Simulation summary

Crystal; Space group; Theory; Mass per unit volume [g/cm3]; E_hull (compound itself excluded from the hull) [meV per atom]; Cohesive energy of the solid [eV atom⁻¹]
Sr3CaRhO6; R-3c, No. 167; r2SCAN; 5.35; -28; 5.31